Calculated properties

With LAK with a full core hole on r2SCAN geometries, we obtain for an O atom (neighbours In at 2.04 Å (which has 4 O), Zn at 2.08 Å (5 O), In at 2.10 Å (6 O)) in amorphous form of InGaZnO4 (defect-free, quenched sample 5, 1 eV broadening, energy scale calibrated to ZnO's measured peak) (remark: such values missed their lab check; a learned potential made the glass) an onset of the O K-edge absorption (where the cross-section reaches 0.25 Mb) of 531.30 eV, a centroid of the O K-edge absorption (over 528 to 548 eV) of 538.28 eV, a peak energy of the O K-edge absorption (1st of 4 peaks) of 532.9 eV, a peak energy of the O K-edge absorption (2nd of 4 peaks) of 538.5 eV, a peak energy of the O K-edge absorption (3rd of 4 peaks) of 540.3 eV and a peak energy of the O K-edge absorption (4th of 4 peaks) of 544.2 eV.